At the PET-OMat-S (machine-learned potential) level, WMoSi4 [P2] shows a bulk modulus B of 205 GPa.